Computed values

monoclinic HgAg2GeTe3S (Cm, monoclinic) / r²SCAN+rVV10 / shear modulus: 12 GPa / Young's modulus: 32 GPa
NbNi6Be (Pm-3m) / DFT (r2SCAN) / shear modulus: 100 GPa / Young's modulus: 259 GPa
monoclinic TlHo2As3O12 (C2/c, monoclinic) / r²SCAN+rVV10 / shear modulus: 70 GPa / Young's modulus: 183 GPa
LuTi7N8 (Fm-3m) / DFT (r2SCAN) / shear modulus: 191 GPa / Young's modulus: 466 GPa
GdPaO4 (R-3m) / DFT (r2SCAN) / shear modulus: 91 GPa / Young's modulus: 237 GPa
trigonal Sm18Si4As17 (P-3m1, trigonal) / DFT (r2SCAN) / shear modulus: 52 GPa / Young's modulus: 129 GPa
CsPaAs2 (P63/mmc) / DFT (r2SCAN) / shear modulus: 22 GPa / Young's modulus: 56 GPa
tetragonal ordered Nb2Se0.5S0.5 (P4mm, tetragonal) / DFT (r2SCAN) / shear modulus: 45 GPa / Young's modulus: 110 GPa
trigonal Al4HfC4 (P3m1, trigonal) / DFT (r2SCAN) / shear modulus: 112 GPa / Young's modulus: 280 GPa
Na5Al32Ge4 (P-4m2) / r²SCAN+rVV10 / shear modulus: 32 GPa / Young's modulus: 80 GPa
tetragonal V13O16 (I-42m, tetragonal) / r²SCAN+U / shear modulus: 67 GPa / Young's modulus: 180 GPa
AlSb (F-43m) / DFT (r2SCAN) / shear modulus: 33 GPa / Young's modulus: 82 GPa [measured: shear modulus = 32.5 GPa (isotropic average), Young's modulus = 83 GPa (polycrystal, 298 K)]
Zr3Sb (P42/n) / DFT (r2SCAN) / shear modulus: 48 GPa / Young's modulus: 126 GPa
tetragonal Al2TeSe2 (I4_1md, tetragonal) / r²SCAN+rVV10 / shear modulus: 20 GPa / Young's modulus: 49 GPa
Mo2N (Cmcm) / DFT (r2SCAN) / shear modulus: 125 GPa / Young's modulus: 333 GPa [measured: Mo2N (fcc, Fm-3m): Young's modulus = 401 GPa (film, nanoindentation)]
tetragonal ScNiBa2GeO3 (P4/nmm, tetragonal) / r²SCAN+rVV10 / shear modulus: 44 GPa / Young's modulus: 114 GPa